Simulation summary

| compound | system | functional | remark | net μ_spin per cell [Bohr magnetons] | maximum site-projected spin moment [Bohr magnetons] |
|---|---|---|---|---|---|
| wurtzite indium mononitride | carbon on the nitrogen site, 25% C-doped | DFT-r2SCAN | doubtful | 0.333 | 0.163 |